At the binary-encounter-Bethe (BEB) theory on G0W0 levels//ωB97X-D3(BJ) level, gaseous PbMe4 (name: tetramethyllead) (remark: not checked against measurements; too low, as an outer core shell is left out) shows an electron kinetic energy at the ionisation cross-section peak (E_peak) of 66 eV.